We ran PBE on rock-salt YTe (space group Fm-3m) and found that its density of states within about 0.2 eV of the Fermi energy is 0.589 states/eV per atom, its average band velocity magnitude at E$_F$ is 7.798 10⁵ m/s, its Hill-averaged shear modulus G$_H$ is 21.82 GPa, its Young's modulus (Voigt–Reuss–Hill average) is 58.61 GPa, its elastic tensor component C$_{11}$ is 155.3 GPa and its elastic tensor component C$_{12}$ is 15.80 GPa.
When Si-II is calculated with SCC-DFTB (tight binding), the density of states within about 0.2 eV of the Fermi energy is 0.405 states/eV per atom and the average band velocity magnitude at E$_F$ is 10.79 10⁵ m/s.